a mean-field microkinetic model on r²SCAN+rVV10//rev-vdW-DF2 (worse than guessing on published processes) gives thermal ALD of HfSi on Si-terminated HfSi(210) (axes b < c < a) from HfF4, then SiCl4, then H2 (doses: 10 Pa for 2 s then 100 Pa for 10 s then 100 Pa for 10 s, with 5 s purges) (remark: this model missed its lab check; some by-products' volatility is assumed; no growth of HfSi, with solid HfF4 favoured; that may be false, as this functional puts deposition too far uphill) a net growth per cycle of hafnium at a deposition temperature of 100 °C of 0.00 atoms/nm² and a net growth per cycle of silicon at a deposition temperature of 100 °C of 0.00 atoms/nm².